DFT results

crystal; case; functional; remark; electronic contribution to the reaction energy [eV]; free energy of reaction, ΔGr, at 200 °C and a partial pressure of 1 bar for each gas [eV]; free energy of reaction, ΔGr, at 300 °C and a partial pressure of 1 bar for each gas [eV]; free energy of reaction, ΔGr, at 400 °C and a partial pressure of 1 bar for each gas [eV]
the reaction TaCl5(g) + 5/3 (CH3)3CNH2(g) → TaN(s) + 5/3 CH3C(CH2)CH3(g) + 1/3 N2(g) + 5 HCl(g); -; optB88-vdW//rev-vdW-DF2; this method missed its lab check, putting depositions too far uphill; 4.04; 0.57; -0.01; -0.61
net process consuming one MoO2F2(g) and 3/2 HCHO(g) and producing 3/2 CO2(g), 1/2 H2O(g) and 2 HF(g) per atom of solid Mo deposited; -; optB88-vdW//rev-vdW-DF2; this method missed its lab check, putting depositions too far uphill; 0.20; -0.50; -0.66; -0.82
the reaction Ru(C2H5)Cp(CO)2(g) + 6 H2(g) + NH3(g) → Ru(s) + HCN(g) + 2 CO(g) + 6 CH4(g); -; rev-vdW-DF2; this method missed its lab check, putting depositions too far uphill; -2.48; -3.04; -3.28; -3.49
reaction Ir(C2H4)2(acac)(g) + 0.05072 (CH3)3CNH2(g) → Ir(s) + 19/23 Hacac(g) + 0.2246 CH3CCH(g) + 2 C2H4(g) + 0.05072 HCN(g) + 8/23 CO(g); Hacac: acetylacetone (enol), acac: acetylacetonate; RPBE//rev-vdW-DF2; this method missed its lab check, putting depositions too far uphill; 0.28; -1.78; -2.17; -2.55
reaction Rh(CH2CHCHCH2)Cp(g) + 5/11 (CH3)3CNH2(g) → Rh(s) + 57/22 CH2CHCHCH2(g) + 5/11 HCN(g); -; rev-vdW-DF2; this method missed its lab check, putting depositions too far uphill; 1.74; 0.12; -0.19; -0.49
Ni(CH2CHCH2)2(g) + Si2H6(g) → NiSi2(s) + 3 C2H2(g) + 5 H2(g); -; rev-vdW-DF2; this method missed its lab check, putting depositions too far uphill; 4.65; 0.32; -0.44; -1.21
reaction Ti(CH3CH(CH3)O)4(g) + 2 SiH3CH3(g) → TiSi2(s) + 4 CH3C(CH3)O(g) + 2/3 CH3CCH(g) + 20/3 H2(g); -; RPBE//rev-vdW-DF2; this method missed its lab check, putting depositions too far uphill; 7.06; 0.49; -0.64; -1.78
reaction CoCp2(g) + 13/4 Al(C2H5)3(g) → CoAl(s) + 9/4 Al(C2H5)2Cp(g) + 11/8 C2H4(g) + 13/4 C2H6(g); -; optB88-vdW//rev-vdW-DF2; this method missed its lab check, putting depositions too far uphill; -2.79; -4.07; -4.34; -4.59
reaction 2 Ni(iPr-dad)2(g) + 2 SiHCl3(g) → Ni2Si(s) + 2 iPr-dad(g) + SiCl4(g) + 2 CH3CHCH2(g) + 2 CH2CCH2(g) + 4 HCN(g) + 4 H2(g) + 2 HCl(g); iPr-dad: 1,4-diisopropyl-1,4-diazabutadiene; optB88-vdW//rev-vdW-DF2; this method missed its lab check, putting depositions too far uphill; 12.98; 1.32; -0.76; -2.84
reaction Mo(N(CH3)2)4(g) + 2 SiH3N(CH3)2(g) → MoSi2(s) + 6 CH3NCH2(g) + 6 H2(g); -; r²SCAN+rVV10//rev-vdW-DF2; this method missed its lab check, putting depositions too far uphill; 5.15; -1.71; -2.91; -4.11
reaction 3 Mo(C6H6)2(g) + 1/2 Si2H6(g) → Mo3Si(s) + 6 C6H6(g) + 3/2 H2(g); -; rev-vdW-DF2; this method missed its lab check, putting depositions too far uphill; -5.99; -8.78; -9.35; -9.92
reaction Ru(CH2CHCH2)2(cod)(g) → Ru(s) + 17/2 C(s) + 11/2 CH4(g); cod: 1,5-cyclooctadiene; RPBE//rev-vdW-DF2; this method missed its lab check, putting depositions too far uphill; -6.24; -9.63; -10.26; -10.87
reaction Co(acac)3(g) + 2 SiHCl3(g) + 3/2 H2(g) → CoSi(s) + SiCl4(g) + 6 C2H4(g) + 3 CO2(g) + 2 HCl(g); acac: acetylacetonate; RPBE//rev-vdW-DF2; this method missed its lab check, putting depositions too far uphill; 1.89; -4.03; -5.19; -6.33
the reaction Ru(s) + SiH4(g) → RuSi(s) + 2 H2(g); -; optB88-vdW//rev-vdW-DF2; not checked against measurements; -1.15; -1.67; -1.76; -1.87
reaction IrH(PF3)4(g) + 2 SiH3Cl(g) → IrSi(s) + 4 PF3(g) + SiCl2(g) + 7/2 H2(g); -; r²SCAN+rVV10//rev-vdW-DF2; this method missed its lab check, putting depositions too far uphill; 3.09; -1.03; -1.80; -2.56
reaction 11/6 TiSi2(s) + Ti(N(CH3)2)2Cl2(g) → 11/3 SiC(s) + 1/3 TiC(s) + 2 TiN(s) + 1/2 TiCl4(g) + 6 H2(g); -; RPBE//rev-vdW-DF2; this method missed its lab check, putting depositions too far uphill; -1.67; -5.54; -6.07; -6.61